Computed values

- CaS(100) [Fm$\bar{3}$m]/PbTiO$_{3}$(100) [Pm$\bar{3}$m] interface, coincidence cell 2: r²SCAN+rVV10 with HSE06 band edges valence offset (film less substrate) 0.938 eV, conduction offset (film less substrate) 1.63 eV
- In$_{6}$WO$_{12}$(11$\bar{2}$0) [R$\bar{3}$]/BaS(100) [Fm$\bar{3}$m] interface: r²SCAN+rVV10 with HSE06 band edges valence offset (film less substrate) -1.13 eV, conduction offset (film less substrate) -0.474 eV
- GaAs(110) [F$\bar{4}$3m]/PbZrO$_{3}$(001) [Pbam] interface: r²SCAN+rVV10 with HSE06 band edges valence offset (film less substrate) 2.48 eV, conduction offset (film less substrate) 0.256 eV
- MgGeP$_{2}$(001) [I$\bar{4}$2d]/BaSiO$_{3}$(001) [P2$_{1}$2$_{1}$2$_{1}$] interface: r²SCAN+rVV10 with HSE06 band edges valence offset (film less substrate) 3.02 eV, conduction offset (film less substrate) -1.36 eV
- P63/mmc LiNbO2(0001) on P-3m1 SnS2(0001): r²SCAN+rVV10 with HSE06 band edges valence offset (film less substrate) 2.23 eV, conduction offset (film less substrate) 2.31 eV
- Pmn21 Cu3PSe4(110) on F-43m InSb(100): r²SCAN+rVV10 with HSE06 band edges valence offset (film less substrate) -0.646 eV
- Fm-3m LiF(100) on Fm-3m ThO2(111): r²SCAN+rVV10 with HSE06 band edges valence offset (film less substrate) -2.99 eV, conduction offset (film less substrate) 2.83 eV
- NaInSe$_{2}$(10$\bar{1}$4) [R$\bar{3}$m]/NaHoS$_{2}$(10$\bar{1}$4) [R$\bar{3}$m] interface: r²SCAN+rVV10 with HSE06 band edges (remark: 4f levels left out) valence offset (film less substrate) 0.627 eV, conduction offset (film less substrate) -0.702 eV